Task: estimate the rev-vdW-DF2//r2SCAN+rVV10 result for the reaction O(surface) + Cl2(g) → 2 Cl(surface) + 1/2 O2(g) on initially bare monoclinic WO3(001), after replacing 1.8 O per nm² by 2 Cl each (1.08 nm² cell) (remark: not checked against measurements).
Answer: ΔE<sub>r</sub> averaged over coverage from 0 to this value 0.21 eV

Q: What does r2SCAN meta-GGA give for N bound to the C vacancy in dimolybdenum carbide in Pbcn (nitrogen with 6 Mo in its first coordination shell) (remark: not checked against measurements; the lowest interstitial has a host atom off its site, which may take a high barrier to reach; in the undisturbed crystal it would dissolve less, bind to vacancies more strongly and perhaps move faster)?
A: The E<sub>b</sub> of interstitial N to the vacancy (no ZPE, E<sub>b</sub> > 0 for attraction) is 2.05 eV and the interstitial N–vacancy binding energy including zero-point energy (positive = attractive) is 2.05 eV.

Q: What does LAK on r2SCAN geometries give for an In atom (bonded to 5 O and 1 H; to 5 O without the defect; 2.17 Å from the defect) at interstitial H (charge -1; as H on metal; nearest metals Zn at 1.6 Å, Zn at 1.9 Å, In at 2.2 Å, Zn at 3.0 Å and In at 3.4 Å) in amorphous In-Zn mixed oxide with a molar In-to-Zn ratio of 1:2 (remark: such values missed their lab check, which had only other elements; a learned potential made the glass; usually not the lowest form at this charge)?
A: The ¹¹⁵In NMR quadrupolar coupling parameter C_Q is 141 MHz.

Task: estimate the r2SCAN+rVV10 result for the band of the bend of OH bonded to Si (the highest in wavenumber of 3 such; one mode per cell) at the reacting site before the step O-H* + Hf(NEtMe)4 → O-Hf(NEtMe)3* + HNEtMe on a-SiO<sub>2</sub> with 4.1 surface OH sites per nm² (cell covering 1.5 square nanometres) (remark: not checked against measurements; one small patch, and a learned potential made the glass).
Answer: integrated IR absorption intensity per cell, polarised along the surface normal 29 km/mol

Task: estimate the rev-vdW-DF2 result for subsurface interstitial H in stepped Ru(10-15) (adsorbate density 9.9 H nm⁻² (10/cell), lowest-energy subsurface position of the weakest-bound atom for depths down to 2.15 Å, remaining adsorbates on the surface).
Answer: height h of H above the top atoms of the bare surface -2.66 Å, H–Ru NN distance 1.89 Å, distance between H and its nearest H neighbour in the adsorbed layer 3.36 Å and H Bader charge -0.16 e

Q: What does LAK + Landauer transport give for Cu_Si at the Σ9 (221)[1-10] STGB in fluorite-type CoSi<sub>2</sub> (areal solute density 2.36 atoms/nm²) (remark: the same calculation in r2SCAN missed its lab check on pure metals' clean boundaries; may not be converged)?
A: The solute contribution to the specific grain boundary resistance is -0.27 fΩ m², the AR is 1.79 fΩ m², the average electron reflection coefficient is 59.1 % and the area-normalized Landauer conductance is 0.3306 ×10¹⁵ S/m².

Q: What does one-shot HSE06 on r2SCAN+rVV10 orbitals and geometries give for a free-standing (-111) film of 6 cation layers cut from monoclinic (P21/c) ZrO2 (bare, doped with 1 Al for Zr and 1 F for O per 44 Å² cell, dopants in the second cation layer) (remark: not checked against measurements; the k-mesh can miss a band edge)?
A: The ionization energy of the surface near the dopants is 7.64 eV, the ionization energy at the surface far from the dopants is 7.59 eV, the depth of the conduction band minimum below the vacuum level of the face near the dopants is 2.54 eV, the surface electron affinity on the side of the slab furthest from the dopant atoms is 2.49 eV and the computed VBM–CBM gap (counting any surface states) is 5.10 eV.

Q: What does CCSD(T)//ωB97X-D3(BJ) give for the gas-phase dissociative electron attachment e⁻ + InCpMe2 → InCpMe⁻ (rearranged) + CH3 (remark: not checked against measurements)?
A: The 0 K thermochemical threshold energy is 0.65 eV.

Q: What does r2SCAN+rVV10 give for CoCp2 adsorbed on a free monolayer of WSe2 (associative (non-dissociative) adsorption at 0.66 nm⁻²) (remark: the gap nearly closes, so it's sensitive to the cell and method)?
A: The shortest non-bonded adsorbate H to surface Se distance is 2.97 Å, the largest change in Co-C bond length on adsorption is -0.074 Å and the largest change in C-C bond length on adsorption is 0.033 Å.

Q: What does HSE06 hybrid DFT give for In substituting for Hf in hafnium dioxide in Pca2<sub>1</sub> (charge 0, spin 1/2, about C1 symmetry, nucleus: O with 3 Hf at 2.10 to 2.22 Å and 1 O at 2.32 Å, 2.32 Å from the atom with the most spin) (remark: a lower, rearranged state exists; the electron may be partly the host's own)?
A: The p-projected spin magnetization within the atom's PAW sphere is 0.346 electrons.

Task: estimate the r2SCAN meta-GGA result for F_i at the 30° Sb-core Shockley partial in gallium antimonide in F-43m (Burgers vector 1/6⟨112⟩, line along ⟨110⟩, glide plane (111), core structure: glide set, with its core atoms paired along the line, one defect per 17.3 Å of line).
Answer: nearest-neighbor distance of F in bulk, q = -1 2.02 Å and net charge on the fluorine atom from Löwdin population analysis, for the bulk defect with total charge -1 -0.56 e

Task: estimate the rev-vdW-DF2 result for H<sub>2</sub>O* ⟶ OH* + H* on a 15.8 nm⁻² Si-precovered, Si-terminated PtSi(011) surface (b < a < c) (1.58 nm² of surface per periodic cell) (remark: not checked against measurements; the surface itself rearranges; the layer rearranges into a lower form than its reference; an adsorbed state may be short-lived; the search may have missed a lower arrangement of the layer).
Answer: ΔE<sub>r</sub> (each adsorbed species calculated separately) -1.66 eV

Task: estimate the HSE06 ΔSCF result for a Zr atom (bonded to 6 O at 2.04 to 2.30 Å and 1 Si at 2.76 Å; 2.1 Å from the defect's centre; 1.3 Å into the orthorhombic Hf0.5Zr0.5O2 from the interface) at an O vacancy (charge -2; 0.4 Å into the orthorhombic Hf0.5Zr0.5O2 from the interface) in a stack of orthorhombic Hf<sub>0.5</sub>Zr<sub>0.5</sub>O<sub>2</sub>(100)/amorphous SiO<sub>2</sub> stack (remark: atoms' shifts narrowly missed their lab check; one small model of the interface; the alloy is an ordered stand-in).
Answer: Zr 3d core-level binding energy shift, referenced to the mean line inside orthorhombic Hf<sub>0.5</sub>Zr<sub>0.5</sub>O<sub>2</sub> without the defect -1.79 eV

Task: estimate the HSE06 hybrid DFT result for C on N's site next to C on Si's site in β-Si3N4 in P63/m (in its lowest form at each charge) (remark: not checked against measurements).
Answer: hydrostatic strain-induced shift in formation energy for charge state q = -1 at ΔV/V = -1.5%, with E<sub>F</sub> at the valence band maximum -42 meV, hydrostatic strain-induced shift in formation energy for charge state q = -1 at ΔV/V = +1.5%, with E<sub>F</sub> at the valence band maximum 31 meV, ΔE<sub>form</sub> (-2% biaxial strain, (001) plane, q = -1, E<sub>F</sub> at VBM) 100 meV, ΔE<sub>form</sub> (+2% biaxial strain, (001) plane, q = -1, E<sub>F</sub> at VBM) -207 meV, formation enthalpy change of the defect in charge state -1 with uniaxial loading along [100] to -1% strain, preferred orientation, Fermi energy at the valence-band edge -45 meV and formation enthalpy change of the defect in charge state -1 with uniaxial loading along [100] to +1% strain, preferred orientation, Fermi energy at the valence-band edge -80 meV

Q: What does HSE06 hybrid DFT give for a pair made of a substitutional B atom and a substitutional Au atom in silicon (spin-polarized, total moment 2 μB at charge state 0 and 3 μB at charge state -1) (remark: the spin is unsure; the pair isn't bound at some charges; such energies were too low in their lab check)?
A: The vertical PL energy, conduction band electron captured by the defect at q = 0 is 0.48 eV, the Franck-Condon photoionization energy for electron release from charge -1 is 0.66 eV, the vertical emission energy for radiative hole capture at charge state -1 is 0.48 eV and the vertical optical transition energy for hole ionization at q = 0 is 0.66 eV.

Q: What does PBEsol on r2SCAN geometries give for Os dissolved in trinickel silicide in Pm-3m (element-rich limits at μ<sub>i</sub> = μ<sub>i</sub>(pure element) or where a vacancy formation energy reaches zero, other compounds neglected) (remark: not checked against measurements; this route is in doubt)?
A: The activation energy for interstitial diffusion at equilibrium under Ni-rich conditions, referenced to the most stable site is 4.90 eV and the activation energy for interstitial diffusion at equilibrium under Si-rich conditions, referenced to the most stable site is 5.46 eV.

Q: What does LAK on r2SCAN geometries give for an O atom (bonded to 2 Ga; 1.71 Å from the defect) at interstitial H (charge +1; as a hydroxyl; nearest metals Ga at 2.3 Å, Ga at 2.3 Å, Ga at 2.5 Å, Ga at 3.3 Å and Ga at 3.3 Å) in amorphous Ga-Zn oxide (Ga:Zn = 5:1) (remark: such values missed their lab check; a learned potential made the glass)?
A: The C_Q(¹⁷O) is -4.17 MHz.

Q: What does HISS give for an N dangling bond (backed by two Si) with added OH near the interface of Si4O5N2 on Si(001) (depth in a-Si<sub>4</sub>O<sub>5</sub>N<sub>2</sub> = 4.5 Å, relative to interface 2) (remark: one site in one model; the site was built around H, so may be tight; a lower structure may be missing; not checked against measurements)?
A: The energy of the passivation reaction with O<sub>2</sub> and H<sub>2</sub> molecules as atom reservoirs, Fermi level at the mid-gap of Si, exothermic < 0 is -1.77 eV and the passivation energy with H<sub>2</sub>O, releasing 1/2 H<sub>2</sub> (negative if exothermic, Fermi level at Si midgap) is 0.98 eV.

Task: estimate the DD-PBE0 on HSE06 geometries result for Tc on In's site in bixbyite In2O3 in Ia-3 (charge +3, spin 1/2, on the In site with 6 O at a mean 2.19 Å, about C2 symmetry, nucleus: O with 1 Tc at 1.85 Å and 3 In at 2.34 to 2.42 Å, 1.85 Å from the atom with the most spin, mean of 2 alike).
Answer: ¹⁷O isotropic hyperfine coupling constant -5.75 MHz, uniaxial hyperfine constant b of the oxygen-17 nucleus (A∥ = a + 2b) -14.8 MHz, ¹⁷O quadrupolar coupling constant C<sub>Q</sub> 3.58 MHz and spin density integrated over the atom's Voronoi cell 0.083 electrons

Q: What does r2SCAN+rVV10 give for an isolated slab with 6 metal-atom layers built from bulk ferroelectric Pca21 Hf<sub>0.5</sub>Zr<sub>0.5</sub>O<sub>2</sub> in the (001) orientation (polar along c, alternating Hf/Zr cation planes, 26 Å² surface cell with 1 HCl added per face, faces named after the polarization direction as cut) (remark: not checked against measurements; the film left that phase as it relaxed, and what it became depends on the search; sensitive to the arrangement of H; the k-mesh can miss a band edge)?
A: The ionization potential of the negatively polarized surface is 7.53 eV and the electron affinity (negative polarization face) is 3.58 eV.

Q: What does PBEsol + non-self-consistent spin-orbit coupling on rescaled r2SCAN geometries give for a freestanding 0.64 nm (110) film of OsAl intermetallic in Pm-3m (number of atomic layers: 3, T: 300 K, transport axis: [001]) (remark: not checked against measurements)?
A: The ballistic electrical conductance per unit transverse length is 8.39 G₀/nm, the ballistic electrical conductance divided by cross-section area is 1.02 ×10¹⁵ S/m², the bulk-normalized ballistic conductance per area is 0.844 and the CRTA conductivity divided by the bulk value at identical τ is 0.538.

Q: What does PBEsol on r2SCAN+rVV10 geometries give for a free-standing (100) film of 7 cation layers cut from rock salt (Fm-3m) MgO (3×3 cell, bare, doped with 1 Be for Mg per 79 Å² cell, dopants in the second cation layer) (remark: not checked against measurements)?
A: The solution energy (taking up wurtzite BeO and giving off rock-salt MgO) is 1.597 eV per Be and the change in vacuum-level offset upon doping (face nearer the dopants minus far face) is -0.29 eV.

Task: estimate the LAK on r2SCAN geometries result for an In atom (bonded to 5 O; to 6 O without the defect; 2.01 Å from the defect) at an O vacancy (charge 0; the missing O was bonded to 3 In; nearest metals In at 1.7 Å, In at 1.9 Å, In at 2.0 Å, In at 3.6 Å and Zn at 3.7 Å) in amorphous In-Ga-Zn oxide (In:Ga:Zn = 3:1:1) (remark: such values missed their lab check, which had only other elements; a learned potential made the glass).
Answer: ¹¹⁵In NMR quadrupolar coupling parameter C_Q 185 MHz

Q: What does r2SCAN + T-matrix and Boltzmann transport give for Y substituting for Si in β-silicon carbide (charge 0, 1 unpaired e⁻, defect conc. 1E20/cm³, temp. 300 K, BTE-RTA) (remark: this method missed its lab check; leaves out scattering by the defect's spin or reorientation; may not be converged in the phonon mesh)?
A: The phonon frequency at 50% thermal conductivity accumulation is 2.1 THz and the phonon mean free path Λ corresponding to a normalized cumulative thermal conductivity of 50% is 1100 nm.

Q: What does HSE06 on r2SCAN geometries give for an In atom (neighbours O at 2.12, 2.15, 2.19, 2.21 and 2.38 Å; nearest metal In at 3.13 Å; 2.16 Å from the defect) at an O vacancy holding one H (charge 0; as H on metal; the missing O was bonded to 2 In and 1 Ga; nearest metals In at 1.7 Å, Ga at 2.0 Å, In at 2.2 Å, Zn at 3.8 Å and In at 3.9 Å) in amorphous In-Ga-Zn oxide (In:Ga:Zn = 2:1:1) (remark: a learned potential made the glass; it may ionize in a larger cell; this form is never the stable one in HSE06)?
A: The s-like net spin within the atom's PAW radius is 0.070 electrons, the p-projected spin density integrated over the atomic PAW sphere is 0.045 electrons and the atomic d spin population ρ<sub>d</sub> within the PAW radius is 0.009 electrons.

Q: What does r2SCAN meta-GGA give for Bi diffusion by exchange with a vacancy in tungsten disilicide in I4/mmm (on the Si sublattice, in a pair with one Si vacancy)?
A: The Bader atomic charge of bismuth in the transition-state configuration is 0.00 e, the Bi magnetic moment at the saddle point is 0 μB, the saddle-point relaxation volume is 12.5 Å³, the shortest Bi-W interatomic distance at the saddle point is 2.67 Å and the shortest Bi-Si interatomic distance at the saddle point is 2.70 Å.

Q: What does HSE06 hybrid DFT give for Be substituting for Mo in 3R-molybdenum(IV) sulfide in R3m (atoms exchanged with reservoirs of the pure elements) (remark: a hybrid suits this metal reservoir poorly; not checked against measurements)?
A: The E<sub>f</sub>(q = 0, E<sub>F</sub> = E<sub>VBM</sub>) is 5.11 eV.

Q: What does r2SCAN on HSE06 geometries give for a pair made of Zn substituting for Al and Hf substituting for Al in α-aluminium oxide (charge +1, spin 1/2, about C1 symmetry, nucleus: O with 3 Al at 1.88 to 1.99 Å and 1 Zn at 1.95 Å, with the most spin) (remark: HSE06, which gave the structure, may spread the hole too far; in a test radical the isotropic part was over 25% off the all-electron value)?
A: The ¹⁷O isotropic hyperfine coupling constant is -42.4 MHz and the uniaxial hyperfine constant b of the oxygen-17 nucleus (A∥ = a + 2b) is -49.3 MHz.

Q: What does HSE06 hybrid DFT give for Nb substituting for Ge in α-quartz germanium oxide in P3<sub>1</sub>21 (remark: a further charge may be stable; this method missed its lab check)?
A: The q<sub>max</sub> (stable charge states) is 1 e and the minimum stable charge state is -1 e.

Q: What does r2SCAN+rVV10 give for the removal of one surface atom as Mo(g) on initially bare Mo(100), after adsorbing 20.2 H per nm² (0.79 nm² cell) (remark: not checked against measurements; an upper bound; r2SCAN+rVV10's magnetism here may be an artefact)?
A: The ΔE<sub>rem</sub> (minimum over sites found, any ligands supplied by the surface) is 6.85 eV.

Q: What does optB86b-vdW on r2SCAN geometries give for Ag substituting for Mo in molybdenum monocarbide in P-6m2 (remark: not checked against measurements)?
A: The heat of solution of silver (references: bulk Ag and bulk Mo) is 5.08 eV.

Task: estimate the HSE06+D3(BJ)//r2SCAN+rVV10 result for a 6-atom Cu cluster on bare Ge(100), with buckled dimers (p(2×2)) (lowest form found, unreacted with the surface) (remark: the same calculation in r2SCAN+rVV10 missed its lab check; an atom lies within the surface; includes a change of depth between the clusters; rests on an intact structure that is metastable against reacting with the surface).
Answer: fragmentation energy into adsorbed clusters of 4 and 2 atoms 0.05 eV